First-principles data

compound; case; functional; remark; result
fluorine interstitial (F_i) in a-In-Ga-Zn-O with In:Ga:Zn = 1:3:6; mean over sites; HSE06 (relaxed in HSE06); "a learned potential made the glass; not checked against measurements; a lower hop is often missed; one hop doesn't show how mobile it is"; lowest single-hop barrier (charge -1, F moves to another place) 0.83 eV
reconstructed, initially unterminated m-HfO2(001) with S substituting for O (11.4 per nm²); recoil ejection of HfS from the surface, kick along the outward normal to the group HfS as a whole with ligands that it shared with its neighbours, which has 2 Hf-O, 4 Hf-S and 2 S-Hf bonds to the surface and whose Hf lies 1.36 Å below the highest atom, 1.06 nm² cell at 0 K, one trajectory after a recoil of 19.54 eV; r2SCAN molecular dynamics; -; "rise of the HfS (at 301.03 fs) 6.53 Å; rise of the HfS (at 349.03 fs) 7.02 Å"
(0001) face of beta-Si3N4 carrying 6.0 NH2 sites and 6.0 NH sites per nm²; loss peak (mostly the C-H stretch of CH3 bonded to N) in the infrared difference spectrum (after less before, reacting groups only, field normal to the surface, 20 cm-1 line width) of the step N-Hf(NH2)(NMe2)2* + NH3 → N-Hf(NH2)2(NMe2)* + HNMe2 (earlier: Hf(NMe2)4 binds at N-H and loses NMe2 as HNMe2, then NH3 replaces the grafted group's NMe2 with NH2, releasing HNMe2), 1.5 nm² cell; r2SCAN+rVV10; "not checked against measurements; the product may have lower forms"; infrared intensity lost (per cell, as that of one line of the same height) 14 km/mol
clean AlN(000-1)-(2×2) with Al adatoms; neutral Sc atom on Al's site, 1.00 nm² cell; HSE06-D3(BJ)//r2SCAN+rVV10; r2SCAN+rVV10 missed its lab check; "segregation energy from the sixth atomic layer to an adatom's place (negative if favourable) -1.72 eV; segregation energy from the sixth atomic layer to the second atomic layer (negative if favourable) -1.40 eV; segregation energy from the sixth atomic layer to the fourth atomic layer (negative if favourable) 0.01 eV"
Hf(NH2)F4 adsorbed on Hf/N-terminated HfN(100); -; rev-vdW-DF2; -; N-H bond length within the adsorbate 1.02 Å
interstitial V in amorphous Cu50Ta50; relaxed from the largest voids, mean over sites; r2SCAN; a learned potential made the glass; "Bader charge of V (at rest) 0.50 e; Bader volume of V (at rest) 11.9 Å³; magnetic moment of V (at rest) 1.00 μB; distance from V to its nearest atom (at rest) 2.37 Å"
reaction Si3H8* → SiH3SiH2SiH2* + H* on Si-terminated PtSi(011) (axes b < a < c) precovered with 3.8 CH2CHCH2 per nm²; 1.58 nm² cell; optB88-vdW//rev-vdW-DF2; "the same calculation in rev-vdW-DF2 missed its lab check on clean surfaces' barriers; the saddle has no imaginary mode on a rigid slab; it binds differently on the clean surface"; energy of the transition state less that on the clean surface, both relative to the gas 0.42 eV
Si-doped In2O3 (Ia-3, 4.8×10²⁰ cm⁻³, 1.56% of In sites substituted); periodic array of neutral dopants, site beside 6 O, at the undoped r2SCAN lattice, site symmetry -3, no spin-orbit coupling; r2SCAN; "not checked against measurements; another form is close in energy, and other methods may prefer it"; number of free electrons per dopant 1